Calculated properties

r2SCAN+rVV10 gives the reaction Ta-O + H2 → Ta-H + H-O of one molecule with one Ta-O bond in a-Ta2O5 (transition state for attack at the Ta of one TaO6 unit, on a typical 2.05 Å bond whose leaving O is shared by 3 Ta at 108° and 124° to it) (remark: a learned potential made the glass; reducing the cations instead may be far more favourable; the attacked bond doesn't fully break; a higher saddle may lie on the way) a Bader atomic charge Q of the attacked tantalum centre of 2.85 e, a net Bader charge on the departing O of -1.25 e, a q_Bader(attacking H of the molecule) of -0.41 e and a Bader charge of the transferred hydrogen of 0.47 e.

r2SCAN+rVV10 gives the reaction Ta-N + HF → Ta-F + H-N of one molecule with one Ta-N bond in a-Ta3N5 (after reaction at one 1.96 Å bond chosen for a low-lying TS, a site with 5 N neighbors on the attacked Ta and 3 Ta on the leaving N, at 98° and 151° to the bond) (remark: a learned potential made the glass; other bonds change too; the molecule falls apart with no barrier; the attacked bond doesn't fully break) a Bader atomic charge Q of the attacked tantalum centre of 2.68 e, a net Bader charge on the departing N of -1.50 e, a q_Bader(F of the molecule) of -0.76 e and a Bader charge of the transferred hydrogen of 0.42 e.